Compound & Space group & Functional & Mass density [g/cm³] & ΔE vs. competing phases [meV per atom] & Atomisation energy per atom [eV/atom] \\
\hline
PaHfO4 & P2/c & r2SCAN & 9.88 & 54 & 7.78 \\